Computed values

NiSi [Pnma], Hf on Ni's site by r2SCAN => partial charge on hafnium from Bader analysis 1.39 e, magnetic moment on the Hf atom 0 Bohr magnetons, relaxation volume 15.1 Å3, nearest Hf–Si separation 2.51 Å, nearest Hf–Ni separation 2.60 Å
hafnium dioxide (HfO<sub>2</sub>) [#29], pair made of a C-on-O substitution and a F-on-O substitution, charge +2, spin 1/2, on the O site with 3 Hf at a mean 2.10 Å and the O site with 3 Hf at a mean 2.10 Å, about C1 symmetry, nucleus: Hf with 6 O at 2.04 to 2.26 Å and 1 C at 2.47 Å, 2.47 Å from the atom with the most spin by DD-PBE0 on HSE06 geometries (remark: the electron may be partly the host's own; the isotropic part lacks core polarization) => ¹⁷⁷Hf Fermi contact hyperfine interaction 102 MHz, dipolar ¹⁷⁷Hf hyperfine coupling constant T (A∥ = a<sub>iso</sub> + 2T) 8.91 MHz
rhodium aluminide (RhAl) [#221], vacancy-mediated migration of Ir, starting from Ir on Al's site and a vacancy of Al, whose lowest pair has Ir moved to Rh's site by r2SCAN => Bader charge on Ir in the most stable configuration -2.35 e, magnetic moment of the iridium atom in the minimum-energy configuration 0 Bohr magnetons, ΔV<sub>rel</sub> (ground state) -3.1 Å3, closest Ir-Al contact in the lowest-energy structure 2.52 Å, closest Ir-Rh contact in the lowest-energy structure 2.63 Å
GaN(0001) with 75% of the surface Ga atoms terminated by OH and 25% by H<sub>2</sub>O, after replacement of 8.6 OH/nm² with Br, reaction OH(surface) + HBr(g) → Br(surface) + H2O(g), 1.05 nm² cell by HSE06//r2SCAN+rVV10 (remark: not checked against measurements; a rebuilt layer, which a real surface needn't reach; the polar slab has an unscreened field; the starting surface has a lower form) => mean reaction energy between zero coverage and this coverage -0.33 eV, mean differential reaction energy over the coverage step from 5.7 per nm² to this coverage 0.29 eV
single Pd adatom on the Os(0001) surface by PBEsol (remark: the same calculation in r2SCAN+rVV10 missed its lab check on metal adatoms) => adsorption energy relative to the free atom (negative = bound) -4.404 eV
amorphous In-Ga oxide (In:Ga = 1:2), Ga atom (bonded to 4 O; 3.28 Å from the defect) at interstitial H (charge -1; as a hydroxyl; nearest metals Ga at 2.4 Å, Ga at 2.5 Å, Ga at 2.8 Å, In at 2.9 Å and In at 3.2 Å) by HSE06 on r2SCAN geometries (remark: such values missed their lab check; a learned potential made the glass; metals trap two of the electrons, and in HSE06 such forms are almost never as stable as charge +1; includes a lasting rearrangement of the glass) => ⁷¹Ga NMR quadrupolar coupling parameter C_Q 35.5 MHz
(Mg, Hf)-codoped w-AlN with Mg on 8.33% and Hf on 8.33% of cation sites, (0001) film at +3% biaxial strain, one quasi-random Al40Mg4Hf4N48 cell, lowest unconstrained path found for polarization reversal in 48 formula units by r2SCAN+rVV10 (remark: not checked against measurements) => energy barrier for polarization reversal 65.4 meV per formula unit
bilayer of GaSe-type GaInS2 (S-Ga-In-S from the bottom) on SnS2 in AbC AccA stacking, sites lettered from the bottom, anions in capitals, strained to a common lattice by rev-vdW-DF2 (remark: not checked against measurements) => valence band edge referenced to the upper vacuum level -6.682 eV, conduction band edge E<sub>c</sub> relative to the vacuum level on the upper side -5.774 eV
iridium(IV) oxide (IrO<sub>2</sub>) [#136], rutile-type structure, in shear on (110) along [001], other stresses relaxed by r2SCAN => Cauchy shear stress at 21% shear strain 22.9 GPa, Cauchy shear stress at 24.5% shear strain 26.1 GPa, Cauchy shear stress at 28% shear strain 29.0 GPa
tantalum(III) nitride (TaN) [#225], unsupported (111) film with a thickness of 2.92 nm, made, 23 atomic layers, both faces Ta-terminated, 300 K, current along [10-1] by PBEsol on rescaled r2SCAN geometries (remark: not checked against measurements) => ballistic Landauer conductance per width 35.6 G₀/nm, Sharvin conductance per unit area 0.949 ×10¹⁵ S/m², (G<sub>bal</sub>/A)/(G<sub>bal</sub>/A)_bulk 0.569, conductivity relative to bulk at the same constant relaxation time 0.387
near-interface Si vacancy in Si<sub>2</sub>N<sub>2</sub>O/Si(001), 3.5 Å into the Si from interface 1, at a site bonded to 4 Si by HSE06 (remark: one site in one model; a nearby site is lower; a lower state of another sort isn't counted; a broken-symmetry spin state; this method missed its lab check) => vertical charge transition level above the Si VBM (charge 0 → -1) 0.95 eV, relaxation energy after the vertical transition from charge 0 to -1 0.20 eV, vertical charge transition level above the Si VBM (charge -1 → 0) 0.58 eV, relaxation energy after the vertical transition from charge -1 to 0 0.18 eV, ΔQ (0/-1) 2.0 amu^½ Å
reaction MoCp2* + O* → Mo(cyclo[CCHCHCHCH])(Cp)* + OH* on Mo(111) by harmonic transition-state theory on r2SCAN+rVV10//rev-vdW-DF2 (remark: the same calculation in rev-vdW-DF2 missed its lab check on barriers; an adsorbate's ring lies on the surface, and has nearly left its metal) => log10 of the site-normalized backward rate constant in s⁻¹ at unit coverages, 300 °C 6.1
additional ruthenium atom in the amorphous SnO<sub>2</sub> matrix, charge 0, mean over cells' lowest sites by DD-PBE0 on r2SCAN geometries (remark: not checked against measurements; a learned potential made the glass; charge or spin leaves the guest in some cells; an electronic state is unsure) => formation energy with μ_Ru set to the energy of an isolated Ru atom -5.01 eV
otherwise hydrogen-terminated 4H-SiC(0001) surface with steps one bilayer high, reaction H(g) + SiH2Cl* → SiH2* + HCl(g) (abstraction by a radical) at a surface C atom at a step's edge, a neighbouring C bears H, 2.62 nm² cell by ωB97M-V//r2SCAN+rVV10 with a CCSD(T) cluster correction (remark: not checked against measurements) => energy of adsorption before reaction, with negative values for bound states -0.16 eV, ΔE<sub>rxn</sub> from the separated reactants to the separated products 0.05 eV, energy of the adsorbed products relative to the separated reactants, before desorption -0.01 eV, energy of desorption of the gaseous product 0.07 eV
amorphous GaZnO_x (Ga/Zn = 2/1), O atom (neighbours Ga at 1.82 Å (which has 4 O), Zn at 1.92 Å (4 O), Zn at 1.94 Å (5 O); 2.74 Å from the defect) at interstitial H (charge -1; as H on metal; nearest metals Ga at 1.6 Å, Ga at 2.7 Å, Zn at 2.8 Å, Zn at 3.0 Å and Ga at 3.0 Å) by r2SCAN (remark: such values missed their lab check; a learned potential made the glass; usually not the lowest form at this charge; includes a lasting rearrangement of the glass) => ¹⁷O quadrupole coupling constant (C_Q) 3.91 MHz, quadrupole asymmetry parameter η 0.53
h-BN-like ZnS with 25% Mg substitution on the cation sublattice, layers constrained to be planar, stress-free, one quasi-random Zn36Mg12S48 cell by HSE06 on r2SCAN+rVV10 geometries (remark: this method missed its lab check) => theoretical energy band gap (counting any defect levels) 2.73 eV